tetragonal Sc₂ZrPd (space group #123)
functional: r2SCAN
lattice constant a: 3.317 angstrom
lattice constant c: 7.543 angstrom

trigonal Ti₆AuAs₂ (space group #157), V_{Ti} (q = 0) defect (11-fold site), 27-site supercell, all Δμ = 0 relative to the elemental phases
functional: PET-OMat-S (machine-learned potential)
remark: doubtful: a label or description may not fit the structure that was computed
formation energy: 0.8 eV

InAlPSb (space group P3m1), (11-20) surface, 4.2 Å film
functional: HSE06@PBE
calculated direct gap Eg,dir: 2.506 eV

orthorhombic FeAl₅ (space group #51)
functional: MACE-MPA-0 (machine-learned potential)
G_VRH: 41.87 GPa
Young's modulus (Voigt–Reuss–Hill average): 108.2 GPa
Poisson's ratio (Hill): 0.293
aggregate compressional wave velocity VP: 6.385 km s⁻¹
polycrystalline shear wave velocity: 3.457 km s⁻¹
ΘD (elastic): 465.0 K

tetragonal CaMg₄Au₂ (space group #136), Na_{Ca} defect, 1 of 4 replaced
functional: r2SCAN
mean density of states in a window of roughly ±0.4 eV centred on EF: 0.359 states/eV per atom

monoclinic Sc₃Cu₂Al₇ (space group #12), V_{Al} (q = 0) defect (6-fold site), 36-site supercell, all Δμ = 0 relative to the elemental phases
functional: r2SCAN
formation energy: 1.8 eV

(010)-oriented monoclinic Sr₂Cu surface (space group #12), film 6.4 angstroms in thickness
functional: r2SCAN
average nearest-neighbor distance: 2.886 angstrom
slab thickness d between the centres of the outermost atoms: 4.399 angstrom
shortest interatomic distance: 2.411 angstrom

cubic K₂Po (space group #225)
functional: HSE06
calculated energy band gap: 2.3 eV

Rb₂ZrBr₆, film with its surfaces parallel to the (111) planes, ~12 Å thick, indexed on the ordered crystal's axes, outermost Rb replaced by K
functional: HISS
E_vac − E_CBM: 3.2 eV

(001)-oriented orthorhombic Ag₂SeO₄ surface (space group #70), film 15.7 angstroms in thickness
functional: BLYP+D3(BJ)
valence band maximum below the vacuum level: 5.9 eV

tetragonal Zn₅In₂Te₈ (space group #119)
functional: r2SCAN
electron band mass: 0.15 m_e

orthorhombic Ca₅NbN₄F₂ (space group #38), V_{F} (q = 0) defect, 36-site supercell, all Δμ = 0 relative to the elemental phases
functional: PBEsol
formation energy: 5.4 eV

rhombohedral Ag₄Cu₃Al (space group #160), Pd_{Ag} defect (site 1 of 4), 1 of 16 replaced
functional: vdW-DF3-opt1
remark: doubtful: it includes the strain energy of another functional's geometry
ΔE_sub: -0.4 eV

Ti3InN (space group C2/m), (100) surface, 17.7 Å film
functional: SCAN+rVV10
mean density of states in a window of roughly ±0.2 eV centred on EF: 0.764 states/eV per atom

hexagonal MnPdNi (space group #187)
functional: MACE-MPA-0 (machine-learned potential)
mean atomic volume: 14 A^3/atom

(100)-oriented tetragonal Rh₂PdSn surface (space group #139), film 4.1 angstroms in thickness
functional: mBEEF
electron work function: 4.9 eV

wurtzite ZnTe, Fe_{Zn} defect, 1 of 18 replaced
functional: PBEsol
ΔE_sub: 1.7 eV

Mg5RhAg (space group P4/mmm), Ni substituting for Rh, 1 in 4
functional: optB86b-vdW
remark: doubtful: it includes the strain energy of another functional's geometry
ΔE_sub: 0.9 eV

hexagonal Sr₅Al₆ (space group #187), V_{Sr} (q = 0) defect (5-fold site), in the aluminum-rich limit, using a cell of 33 atoms
functional: r²SCAN+SOC
remark: doubtful: it includes the strain energy of another functional's geometry
formation energy: 1.8 eV

tetragonal Ti₂Ag (space group #139), Zn_{Ti} defect, 1 of 18 replaced
functional: PET-OMat-S (machine-learned potential)
ΔE_sub: 0.2 eV

cubic SiN₂ (space group #205), Ti_{Si} defect, 1 of 16 replaced
functional: DSH
calculated maximum bandgap in the neighbourhood of the Fermi energy: 4.193 eV
calculated energy separation between the highest filled and lowest empty states: 4.193 eV

Li6LaCeBi4 (space group C2/m)
functional: r2SCAN
maximum local spin moment: 1.026 μ_B

NbRh2Al (space group P4/mmm), (110) surface, 8.1 Å film
functional: HSE06
electron work function: 4.6 eV

(010)-oriented double perovskite Sr₂ScNbO₆ surface (space group #14), film 8.5 angstroms in thickness
functional: PBEsol
calculated direct gap Eg,dir: 2.876 eV

orthorhombic GdPd₂GaSi₂ (space group #65)
functional: r2SCAN
mean density of states in a window of roughly ±0.4 eV centred on EF: 0.288 states/eV per atom
spin polarization near the Fermi level: -0.88 %
G_VRH: 58.94 GPa
Young's modulus (Voigt–Reuss–Hill average): 154.3 GPa
max. Γ phonon freq. (computed cell): 366.5 cm-1
maximum local spin moment: 7.098 μ_B

trigonal CoNiCu₂ (space group #156)
functional: PBEsol
B0: 194 GPa

tetragonal SrYGa (space group #129), Y_{Sr} (q = 0) defect, 24 atoms per supercell
functional: r2SCAN
mean density of states in a window of roughly ±0.4 eV centred on EF: 0.523 states/eV per atom

cubic V₆CoPd (space group #200)
functional: optB88-vdW
mean density of states in a window of roughly ±0.4 eV centred on EF: 1.300 states/eV per atom

monoclinic CuAsO₄ (space group #15), Cu_{As} (q = 0) defect, 36-site supercell, all Δμ = 0 relative to the elemental phases
functional: r2SCAN
formation energy: 6.2 eV

(010)-oriented monoclinic Ag₂CdSiS₃Se surface (space group #8), film 3.9 angstroms in thickness
functional: HSE06
E_vac − E_CBM: 3.3 eV

monoclinic As₂Te₅ (space group #12)
functional: vdW-DF
mean density of states in a window of roughly ±0.4 eV centred on EF: 0.157 states/eV per atom

rhombohedral ZnIrF₆ (space group #148), Cuᵢ (q = 0) defect, 32 atoms per supercell
functional: r²SCAN+D3(BJ)-ATM
total magnetic moment per cell: 3 μ_B
maximum local spin moment: 0.521 μ_B